Computed values

## alpha-quartz SiO₂, As substitutional on Si adjacent to a C substitutional on O, charge 0, spin 1/2, about C1 symmetry, nucleus: C with 1 O at 1.35 Å, 1 Si at 1.85 Å and 1 As at 1.89 Å, part of the defect and with the most spin
PBEsol on HSE06 geometries results
carbon-13 contact hyperfine coupling: 57.1 MHz
axial component b of the carbon-13 hyperfine tensor (A∥ = a + 2b): 61.6 MHz
Voronoi atomic spin population ρ: 0.668 electrons

## perovskite SrTiO3 with 3 Ba for Sr in 4 formula units, lowest arrangement found, (111) film at 0% biaxial strain, space group Pm, pseudocubic axes a ≤ b ≤ c
DFT (PBEsol) results
remark: the same calculation in r2SCAN+rVV10 missed its lab check; for one orientation of the dopants; the cell is polar, so this may be a frozen ferroelectric's response; r2SCAN+rVV10 missed a lab check of how strain shifts anatase's soft mode; omits the quantum motion that keeps real SrTiO3 non-polar
wavenumber of the soft transverse optical phonon polarised along a: 125 cm^-1
ω_soft (E ∥ b): 157 cm^-1
soft-mode frequency (E ∥ c): 157 cm^-1
fractional soft-mode contribution to ε_ion along a: 0.12
fraction of the b-axis ionic permittivity due to the soft mode: 0.20
soft-mode fraction of the ionic dielectric constant along c: 0.20